one additional O atom incorporated in an amorphous Cu$_{50}$Zr$_{50}$ matrix, in the deepest energy well of each simulation box, averaged over boxes by DFT (r2SCAN) (remark: a most stable site has a host atom moved to another place, and a lower one may have been missed; a learned potential made the glass) → nearest-neighbour distance of O 2.21 Å, N$_c$ of O 6
one additional O atom incorporated in an amorphous Ti$_{60}$Ni$_{40}$ matrix, in the deepest energy well of each simulation box, averaged over boxes by DFT (r2SCAN) (remark: a learned potential made the glass) → nearest-neighbour distance of O 2.04 Å, N$_c$ of O 6
an extra O atom in amorphous Ta39Al14N47, mean over cells, at the highest saddle of the easiest endless path by DFT (r2SCAN) (remark: a learned potential made the glass) → nearest-neighbour distance of O 1.97 Å, N$_c$ of O 3.3
one additional O atom incorporated in an amorphous Hf$_{41}$Si$_{11}$N$_{48}$ matrix, ensemble mean over cells, highest-energy saddle on the easiest percolating route by DFT (r2SCAN) (remark: a learned potential made the glass) → nearest-neighbour distance of O 1.73 Å, N$_c$ of O 3.3